## monoclinic NbTaO5 [#6], ε_biax = -1% in the (010) plane
DFT-PBE results
strain energy: 4.935 meV atom⁻¹
mean in-plane stress σ_∥ (positive = tensile): -5.433 GPa

## trigonal AlIn2SbAs2 [#156], ε_biax = +0.8% in the (0001) plane
PET-OMat-S+D3(BJ) (machine-learned potential) results
strain energy: 1.121 meV atom⁻¹
mean in-plane stress σ_∥ (positive = tensile): 0.766 GPa

## rhombohedral ordered Cd0.2Zn0.8S [#160], +1.5% shear, axes [0001] and [1-100]
Stillinger-Weber (force field) results
strain energy: 0.368 meV atom⁻¹
shear stress σ_s: 0.382 GPa

## ordered Cd0.5Mg0.5Cl2, sheet, in-plane ε_xx = ε_yy = +1.6%
RPBE results
strain energy: 2.661 meV atom⁻¹
average in-plane stress (tensile positive): 0.590 N/m

## cubic In4P3N [#215], ε_biax = -1.6% in the (001) plane
DFT-PBE results
strain energy: 3.695 meV atom⁻¹
mean in-plane stress σ_∥ (positive = tensile): -1.555 GPa

## rhombohedral TiPbCl6 [#146], (0001) in-plane biaxial strain of +3%, no out-of-plane cell relaxation
rev-vdW-DF2 results
strain energy: 5.823 meV atom⁻¹
mean in-plane stress σ_∥ (positive = tensile): 1.077 GPa

## WMo3S7Se [P3m1], +1% biaxial strain in the (0001) plane
GFN1-xTB (tight binding) results
remark: doubtful: it relaxed to a cell whose proportions differ from the given one's by over 8%
strain energy: 2.112 meV atom⁻¹
mean in-plane stress σ_∥ (positive = tensile): 1.880 GPa

## In4AlGa3P6As2 [Pm], -0.8% biaxial strain in the (001) plane
SevenNet-l3i5 (machine-learned potential) results
strain energy: 1.206 meV atom⁻¹
mean in-plane stress σ_∥ (positive = tensile): -0.995 GPa

## hexagonal MgLi [#187], ε_biax = -1.5% in the (10-10) plane
CHGNet 0.3.0 (machine-learned potential) results
strain energy: 1.219 meV atom⁻¹
mean in-plane stress σ_∥ (positive = tensile): -0.661 GPa

## monoclinic MoW2Si6 [#12], ε_biax = -0.75% in the (001) plane
DFT-PBEsol results
strain energy: 2.617 meV atom⁻¹
mean in-plane stress σ_∥ (positive = tensile): -4.135 GPa

## trigonal ordered Mg0.5Hg0.5Se [#156], -0.75% strain applied along the [1-100] axis
SevenNet-l3i5 (machine-learned potential) results
strain energy: 0.204 meV atom⁻¹
uniaxial stress (+ tensile, − compressive): -0.299 GPa

## tetragonal ordered Ba0.5Sr0.5TiO3 [#99], ε_biax = -1.6% in the (001) plane
DFT-r2SCAN results
strain energy: 6.543 meV atom⁻¹
mean in-plane stress σ_∥ (positive = tensile): -5.236 GPa

## insoluble anhydrite (CaSO4), uniaxial [100] strain of +1.6%, laterally clamped
MACE-MPA-0 (machine-learned potential) results
strain energy: 1.004 meV atom⁻¹
uniaxial stress (+ tensile, − compressive): 1.460 GPa

## triclinic ordered In1.25Ga0.75O3 [#1], ε_biax = -1% in the (001) plane
PET-OMAD-S (machine-learned potential) results
strain energy: 1.788 meV atom⁻¹
mean in-plane stress σ_∥ (positive = tensile): -2.545 GPa

## rhombohedral VTi2Hf2N5 [#166], uniaxial [11-20] strain of -4.5%, laterally clamped
PET-OMAD-S (machine-learned potential) results
strain energy: 31.32 meV atom⁻¹
uniaxial stress (+ tensile, − compressive): -23.55 GPa

## monoclinic ordered NiGe0.5Si0.5 [#11], ε_biax = +1% in the (001) plane
DFT-PBEsol results
remark: doubtful
strain energy: 2.135 meV atom⁻¹

## In2GaAl2N5 [R3m], -1.2% biaxial strain in the (0001) plane
DFT-PBEsol results
strain energy: 4.208 meV atom⁻¹
mean in-plane stress σ_∥ (positive = tensile): -4.375 GPa

## monoclinic AlCu2ScO4 [#12], +2.25% shear, axes [010] and [100]
PET-OMat-S (machine-learned potential) results
strain energy: 0.462 meV atom⁻¹
shear stress σ_s: 0.596 GPa

## InP, -2% strain applied along the [110] axis
DFT-PBE results
strain energy: 2.881 meV atom⁻¹
uniaxial stress (+ tensile, − compressive): -1.746 GPa

## monoclinic Nb6C5, (010) in-plane biaxial strain of +4.5%, no out-of-plane cell relaxation
PET-OMat-S (machine-learned potential) results
strain energy: 76.39 meV atom⁻¹
mean in-plane stress σ_∥ (positive = tensile): 19.65 GPa

## ordered Hf0.5Zr0.5S2, sheet, ε = +3.6% along the shortest lattice translation, zero transverse strain
CHGNet 0.3.0 (machine-learned potential) results
strain energy: 6.639 meV atom⁻¹
in-plane uniaxial stress (+ tensile, − compressive): 1.539 N/m

## monoclinic Ni3PdSi4 [#6], ε_biax = -0.75% in the (001) plane
GFN1-xTB (tight binding) results
remark: doubtful: it relaxed to a cell whose proportions differ from the given one's by over 8%
strain energy: 0.758 meV atom⁻¹
mean in-plane stress σ_∥ (positive = tensile): -0.882 GPa

## monoclinic ordered W0.5Mo0.5Si2 [#3], ε_biax = -0.8% in the (001) plane
DFT-PBEsol results
strain energy: 2.914 meV atom⁻¹
mean in-plane stress σ_∥ (positive = tensile): -4.339 GPa

## tetragonal CuCl [#141], +2.4% strain applied along the [100] axis
DFT-PBE results
strain energy: 0.593 meV atom⁻¹
uniaxial stress (+ tensile, − compressive): 0.341 GPa